Computed values

According to HSE06+D3(BJ), Bi_Se in cinnabar-type mercury(II) selenide (substituted fraction x = 1/12) (remark: doubtful: it includes the strain energy of another functional's geometry) has a ΔE_sub of 1.53 eV. At the HSE level, the (100) surface of SrRuNiSi2 (strontium ruthenium nickel silicide) in I-4m2 (4.0 Å thin film) (remark: doubtful: it includes the strain energy of another functional's geometry) shows a surface energy σ of 1.56 J m⁻². According to r²SCAN, CsRb2TaS2Se2 in Fmm2 has a conduction-band effective mass of 1.11 m_0. At the GGA-PBEsol level, Zn2CdIn3P3Se3 in Cm shows a volume of 24.9 Å³ per atom.